First-principles data

| compound | system | theory | remark | result |
|---|---|---|---|---|
| hydroxylated wurtzite ZnO(0001), with 5.6 bridging OH per nm² | reaction OH* + EtOH → OEt* + H2O (surface group's replacement), 1.08 nm² cell | r²SCAN+rVV10 | a more strongly bound state lies off this path; the polar slab has an unscreened field | zero-point correction to the adsorption energy before reaction 0.00 eV |
| bare InAs(110) | etch step COF2(g) → COF (on 1 As) + F (on 1 In) (COF2 breaking its C-F bond), 1.57 nm² cell | r²SCAN+rVV10 | - | zero-point correction to the adsorption energy before reaction 0.02 eV; zero-point correction to the reaction energy (from the separated reactants to the product) -0.04 eV |
| bare p(2×2)-reconstructed Si(100) with tilted dimers | reaction GaEt3 → GaEt2* + Et* (dissociative adsorption), 1.18 nm² supercell | r²SCAN+rVV10 | - | zero-point correction to the adsorption energy before reaction 0.00 eV; zero-point correction to the reaction energy (from the separated reactants to the product) 0.07 eV |
| Ge(110) surface with each topmost Ge atom bonded to one H atom | etch step F2(g) → F (on a further Ge) + F (on a further H), with the surface's Ge-Ge and Ge-H parted, which frees HF, with the surface's Ge-Ge formed (the first reaction of F2 near the Ge-Ge back bond of (*Ge)(*GeH)GeF2; once the site has reacted with 1 HF), 1.36 nm² surface cell | r²SCAN+rVV10 | - | zero-point correction to the adsorption energy before reaction 0.01 eV; zero-point correction to the reaction energy (from the separated reactants to the product) 0.06 eV |